formula; case; method; remark; thermochemical threshold at 0 K [eV]
gas-phase dissociative electron attachment e⁻ + GaMe2(SiCl3) → GaMe(SiCl3) + CH3⁻; -; ωB97M-V//ωB97X-D3(BJ); not checked against measurements; 3.12
gas-phase dissociative ionization e⁻ + WCl5(NCMe) → WCl5 + MeCN⁺ + 2 e⁻; NCMe: acetonitrile; B2GP-PLYP-D3(BJ)//ωB97X-D3(BJ); not checked against measurements; 12.97
polar dissociation of an isolated HfClBr molecule to HfBr⁺ and Cl⁻ by electron impact; -; r²SCAN-D4//ωB97X-D3(BJ); not checked against measurements; 8.62
Cl⁺ fragment ion production via e⁻ + GeCl₃I → GeCl₂I + Cl⁺ + 2e⁻ in the gas phase; -; r²SCAN-D4//ωB97X-D3(BJ); not checked against measurements; 16.60
gas-phase dissociative ionization e⁻ + i-C3F7 → CF3CF⁺ + CF3 + 2 e⁻; parent molecule: heptafluoroisopropyl radical; r²SCAN-D4//ωB97X-D3(BJ); not checked against measurements; 13.93
GeCl₂(OAc)⁺ formation from gas-phase GeCl₃(OAc) (e⁻ + GeCl₃(OAc) → GeCl₂(OAc)⁺ + Cl + 2e⁻); -; PBE0-D3(BJ)//ωB97X-D3(BJ); not checked against measurements; 10.89
gas-phase dissociative electron attachment e⁻ + RhCp → Rh + Cp⁻; -; B2GP-PLYP-D3(BJ)//ωB97X-D3(BJ); "not checked against measurements; a ground state's spin is unsure; an atom's spin-orbit lowering may be too small"; 1.40
gas-phase ion-pair formation e⁻ + HfF2(NMe2) → HfF(NMe2)⁺ + F⁻ + e⁻; -; ωB97M-V//ωB97X-D3(BJ); not checked against measurements; 9.94
the gas-phase dissociative electron attachment e⁻ + HfCl3(OSiMe3) → HfCl3 + OSiMe3⁻; -; r²SCAN-D4//ωB97X-D3(BJ); not checked against measurements; 3.25
the gas-phase dissociative ionization e⁻ + As(O)H → AsH + O⁺ + 2 e⁻; -; CCSD(T)//ωB97X-D3(BJ); not checked against measurements; 18.15
the gas-phase dissociative ionization e⁻ + C3F3 → CFCCF + F⁺ + 2 e⁻; parent molecule: trifluoropropargyl radical; ωB97M-V//ωB97X-D3(BJ); "not checked against measurements; a ground state's spin is unsure"; 22.05
the gas-phase dissociative electron attachment e⁻ + AsFCl → AsCl + F⁻; -; B2GP-PLYP-D3(BJ)//ωB97X-D3(BJ); not checked against measurements; 0.97
the gas-phase ion-pair formation e⁻ + AlF3(OMe2) → AlF2(OMe2)⁺ + F⁻ + e⁻; -; CCSD(T)//ωB97X-D3(BJ); not checked against measurements; 9.83
gas-phase dissociative electron attachment e⁻ + SiMe3 → SiMe2 + CH3⁻; -; PBE0-D3(BJ)//ωB97X-D3(BJ); not checked against measurements; 2.91
the gas-phase dissociative ionization e⁻ + TiF2Cl → TiFCl + F⁺ + 2 e⁻; -; B2GP-PLYP-D3(BJ)//ωB97X-D3(BJ); not checked against measurements; 23.59
the gas-phase dissociative electron attachment e⁻ + AlCl2(dmp) → AlCl2 + dmp⁻; dmp: 3-dimethylaminopropyl; ωB97M-V//ωB97X-D3(BJ); not checked against measurements; 4.82
gas-phase dissociative ionization e⁻ + IrCp(CO)(PF3) → Ir(CO)(PF3)⁺ + Cp + 2 e⁻; -; PBE0-D3(BJ)//ωB97X-D3(BJ); not checked against measurements; 12.40
gas-phase dissociative electron attachment e⁻ + MoO2Cl(NEtMe) → MoOCl(NEtMe)⁻ + O; -; B2GP-PLYP-D3(BJ)//ωB97X-D3(BJ); not checked against measurements; 5.62
gas-phase dissociative electron attachment e⁻ + BMe(NH2) → B(NH2) + CH3⁻; -; B2GP-PLYP-D3(BJ)//ωB97X-D3(BJ); not checked against measurements; 3.02
the gas-phase ion-pair formation e⁻ + HfI4 → HfI3⁺ + I⁻ + e⁻; -; r²SCAN-D4//ωB97X-D3(BJ); not checked against measurements; 7.99
the gas-phase dissociative electron attachment e⁻ + MoOCl(NEt2) → MoO(NEt2) + Cl⁻; -; r²SCAN-D4//ωB97X-D3(BJ); "not checked against measurements; a ground state's spin is unsure"; 0.89
ion-pair process e⁻ + RuI₂(CO)₄ → [RuI₂(CO)₃]⁻ + [CO]⁺ + e⁻ (gas phase); -; PBE0-D3(BJ)//ωB97X-D3(BJ); not checked against measurements; 12.39
the gas-phase dissociative ionization e⁻ + EtCOOH → CH2C(O)OH⁺ (rearranged) + CH3 + 2 e⁻; parent molecule: propionic acid; B2GP-PLYP-D3(BJ)//ωB97X-D3(BJ); this method's mean absolute error is over its lab check's limit; 11.75
electron-impact dissociative attachment of MoCl₄ gas forming MoCl₃ and Cl⁻; -; B2GP-PLYP-D3(BJ)//ωB97X-D3(BJ); not checked against measurements; -0.02
the gas-phase dissociative electron attachment e⁻ + SnH3Me → SnH3⁻ + CH3; -; B2GP-PLYP-D3(BJ)//ωB97X-D3(BJ); not checked against measurements; 1.06
the gas-phase dissociative ionization e⁻ + TiCpF → TiCp + F⁺ + 2 e⁻; -; B2GP-PLYP-D3(BJ)//ωB97X-D3(BJ); "not checked against measurements; a ground state's spin is unsure"; 24.11
gas-phase dissociative ionization e⁻ + SiMeCl3 → SiCl3⁺ + CH3 + 2 e⁻; -; ωB97M-V//ωB97X-D3(BJ); not checked against measurements; 11.83
gas-phase dissociative electron attachment e⁻ + Te(SiMe3)Cl → Te(SiMe3) + Cl⁻; -; CCSD(T)//ωB97X-D3(BJ); not checked against measurements; -0.96
dissociative attachment of a free electron to RhF₂Cl (gas phase, products RhF₂⁻ and Cl); -; B2GP-PLYP-D3(BJ)//ωB97X-D3(BJ); not checked against measurements; -0.66
gas-phase DEA channel Ba(OH)₂ + e⁻ → Ba(OH)⁻ + OH; -; CCSD(T)//ωB97X-D3(BJ); not checked against measurements; 3.77
gas-phase dissociative ionization e⁻ + NbMe3 → NbMe2 + CH3⁺ + 2 e⁻; -; B2GP-PLYP-D3(BJ)//ωB97X-D3(BJ); not checked against measurements; 12.54
electron-impact dissociative attachment of RuOBr₃ gas forming RuOBr₂ and Br⁻; -; CCSD(T)//ωB97X-D3(BJ); "not checked against measurements; some of this molecule's thresholds have a large triples correction; a ground state's spin is unsure; spin-contaminated"; -1.41